| formula | case | method | shortest Pt-I distance (center to ligand) [Å] | longest Pt-I distance (center to ligand) [Å] | smallest I-Pt-I angle [degrees] | largest I-Pt-I angle [degrees] |
|---|---|---|---|---|---|---|
| gaseous PtI3⁻ | singlet, anion of: platinum triiodide | ωB97X-D3(BJ) | 2.491 | 2.549 | 96 | 168 |